{"compound": "Sr2SF2", "space_group": "P-3m1", "method": "r2SCAN+rVV10", "formation energy [eV/atom]": -3.55}